Simulation summary

trigonal Sr₄Sn₅As₆ (P3m1, #156) by r²SCAN+rVV10 => compression modulus 42 GPa
monoclinic Mg₂Cd₂TeSe₃ (C2, #5) by r²SCAN+rVV10 => compression modulus 49 GPa
monoclinic Ni₈Zn₃Ga₃Sn₁₀ (P2, #3) by r²SCAN => compression modulus 105 GPa
V4Mo2N7 (P63mc) by r²SCAN => compression modulus 333 GPa
monoclinic La₃Y₅Al₈O₂₄ (Pm, #6) by r²SCAN => compression modulus 202 GPa
tetragonal Li₂MnHfO₄ (P4₁, #76) by r²SCAN+U => compression modulus 85 GPa
Ba2LuHfHO5 (P4/mmm) by r²SCAN => compression modulus 136 GPa
rhombohedral VFe₃Co₄ (R3̄m, #166) by r²SCAN => compression modulus 203 GPa